{"compound": "amorphous InGaZnO4", "system": "O atom (bonded to 1 In and 2 Ga; 3.39 Å from the defect) at interstitial H (charge -1; as H on metal; nearest metals In at 1.7 Å, Ga at 1.9 Å, Ga at 2.9 Å, In at 3.4 Å and In at 3.5 Å)", "method": "HSE06 on r2SCAN geometries", "remark": "such values missed their lab check; a learned potential made the glass; usually not the lowest form at this charge", "nuclear quadrupole coupling constant C_Q of ¹⁷O [MHz]": 5.77}